compound	space group	method	remark	result
Cu2 Ni2 Pt5	C2/m, no. 12	r2SCAN+SOC	-	orbital moments (spins along [4 0 −1], Ni) 0.042 μB; orbital moments (spins along [4 0 −1], Cu) -0.006 μB; orbital moments (spins along b, Ni) 0.002 μB
Ir1 Mg1 O6 Ru1	P3̄1c, no. 163	DFT (r2SCAN)	-	field gradient's asymmetry (Ir) 0.00; quadrupole coupling size (Ir) 377 MHz; highest NQR line (Ir) 189 MHz
As4 Ge1 Se7	P3̄m1, no. 164	r2SCAN+SOC	The undoped crystal's own electrons and holes change the coefficient by 10 μV/K or more up to 10¹⁹ per cm³ at 600 K and up to 10²⁰ at 900 K, and the second set's often at heavier doping and lower temperature too. Those values, of which some even have their sign reversed, hang on the gap, and on giving electrons and holes the same relaxation time. r2SCAN usually makes a gap too narrow. HSE06 gives these bands a gap of 0.66 eV	undoped conductivity over relaxation time (c, 300 K) 0.00016 ×10¹⁸ per Ω m s; undoped conductivity over relaxation time (c, 600 K) 0.033 ×10¹⁸ per Ω m s; undoped conductivity over relaxation time (c, 900 K) 0.24 ×10¹⁸ per Ω m s
Ir1 Ni1	R3̄m, no. 166	DFT (r2SCAN)	-	field gradient Vzz (Ir) 5.61 ×10²¹ V/m²; field gradient's asymmetry (Ir) 0.00